First-principles data

[DFT (r2SCAN)] Au3Y [Pm-3n]: colour CIELAB (L*) = 78, colour CIELAB (a*) = 3, colour CIELAB (b*) = 0.00, colour CIELAB (C*) = 3
[DFT (r2SCAN)] V3Se4 [C2/m]: permittivity at 633 nm (ε1) = 9.2, permittivity at 633 nm (ε2) = 7.3